With HSE06, we obtain for MoPd7Rh in Fmm2 (remark: doubtful: it includes the strain energy of another functional's geometry) a mixing energy relative to MoPd₈ and MoRh₈ in the I4/mmm structure of 17.85 meV/atom.